First-principles data

Q: What does optB88-vdW give for Pd_Pt in Zn₇Pt in Fm3̄m (25% Pd doping)?
A: The electronic density of states near the Fermi level (within about 0.4 eV) is 0.283 states/eV per atom.

Task: estimate the DFT-LDA result for β-polonium (101̄0) (film 12.4 angstroms in thickness) (remark: doubtful).
Answer: surface energy 0.4 J/m²

Q: What does DFT-LDA give for IrSrGe₃ (100) in I4mm (film 13.3 angstroms in thickness) (remark: doubtful: it includes the strain energy of another functional's geometry)?
A: The surface energy is 1.1 J/m².

Task: estimate the DFT (r2SCAN) result for Bi_Cu in Cu₂Na₃SbO₆ in C2/m (1 out of 6) (remark: not the ground state).
Answer: unit-cell edge length a 5.802 Å, b 9.161 Å, cell parameter along the c axis 5.861 Å, mean distance between the dopant and its 4 nearest neighbours 2.292 Å and ΔV/V (per-atom volumes) 5.259 %

Q: What does PBEsol+DMFT give for WMnRu2 in Fm-3m?
A: The largest long-lived d-shell local moment in the paramagnetic state is 3.739 μB and the largest instantaneous d-shell moment m_inst is 3.872 μB.

Q: What does DFT-LDA give for the (001) surface of Li9BiSb2 in Immm (20.8 Å film) (remark: doubtful: it includes the strain energy of another functional's geometry)?
A: The surface energy is 0.6 J/m².

Q: What does hybrid DFT (HSE06) give for ordered Ge₀.₅₆₂₅Si₀.₄₃₇₅ in R3m?
A: The computed maximum bandgap in the neighbourhood of the Fermi energy is 0.911 eV and the computed E_LUMO − E_HOMO is 0.911 eV.

Q: What does r²SCAN+rVV10 give for Zn_Co (site 2 of 3) in Co₅La₂B₄ in Fmmm (1 out of 15)?
A: The substitution energy E_sub is 1.5 eV.